interstitial C at the Σ5 (310)[001] symmetric tilt grain boundary in fluorite CoSi2, solute coverage 1.12 atoms/nm² by r²SCAN (remark: not checked against measurements; a lower structure may exist) => segregation energy from the same sort of site in bulk CoSi2 (negative if bound) (most stable site) -1.77 eV